DFT results

| Crystal | System | Method | Remark | Core-level C 1s binding-energy shift (relative to C bonded to 2 H and 2 C in gaseous Mg(EtCp)2) [eV] |
|---|---|---|---|---|
| α-cristobalite SiO2(101) with 4.9 single silanols per nm² | C atom (in C7H9MgO3; bonded to 2 H and 2 C) of the adsorbed product of the step O-Mg(EtCp)* + O3 → O-Mg(EtCpO3)* (earlier: Mg(EtCp)2 binds at O-H and loses EtCp as EtCpH), coverage 0.61 per nm² | HSE06 ΔSCF on r2SCAN+rVV10 geometries | not checked against measurements; the product may have lower forms | -0.76 |